First-principles data

Task: estimate the r2SCAN on HSE06 geometries result for W on Hf's site next to interstitial O in monoclinic HfO2 (P21/c) (charge -1, spin 1/2, about C1 symmetry, nucleus: Hf with 7 O at 2.03 to 2.32 Å, 3.4 Å from the atom with the most spin, mean of 2 alike) (remark: hardly checked against measurements for such a metal; the isotropic part lacks core polarization).
Answer: ¹⁷⁷Hf Fermi contact hyperfine interaction 10.5 MHz and dipolar ¹⁷⁷Hf hyperfine coupling constant T (A∥ = a_iso + 2T) 0.47 MHz